* Gd2S3-type yttrium oxide: r2SCAN crystallographic density D_x 5.86 g cm⁻³, energy relative to competing phases 101 meV/atom, atomization energy per atom 7.12 eV/atom; vs measured: Y2O3 (Ia-3): cohesive energy = 7.257 eV per atom (heats of formation); Y2O3 (cubic, Ia-3): density = 5.03 g/cm³ (X-ray density)
* CsNaTh5Sb6 [R3m]: r2SCAN+rVV10 crystallographic density D_x 7.53 g cm⁻³, atomization energy per atom 4.82 eV/atom, DOS at the Fermi level 0.59 per eV per atom
* KNaSb(AsF6)F4 [P1]: r2SCAN+rVV10 crystallographic density D_x 3.52 g cm⁻³, energy relative to competing phases 46 meV/atom, atomization energy per atom 3.86 eV/atom
* Ta2VB6 [P6/mmm]: PBEsol crystallographic density D_x 10.20 g cm⁻³, energy relative to competing phases 30 meV/atom, DOS at the Fermi level 0.43 per eV per atom
* ErZrNi [Pnma]: BEEF-vdW crystallographic density D_x 8.38 g cm⁻³, DOS at the Fermi level 0.91 per eV per atom
* Na2CrO4 (sodium chromate) [R-3]: r2SCAN+U crystallographic density D_x 2.57 g cm⁻³, energy relative to competing phases 28 meV/atom; vs measured: Na2CrO4 (orthorhombic, Cmcm): density = 2.71 g/cm³
* Ag2Pd2O7 [Fd-3m]: PBEsol crystallographic density D_x 7.34 g cm⁻³, energy relative to competing phases 65 meV/atom, DOS at the Fermi level 0.56 per eV per atom
* Zr7Ge2C6 [P63/mmc]: r2SCAN crystallographic density D_x 6.49 g cm⁻³, energy relative to competing phases 41 meV/atom, atomization energy per atom 7.10 eV/atom, DOS at the Fermi level 0.17 per eV per atom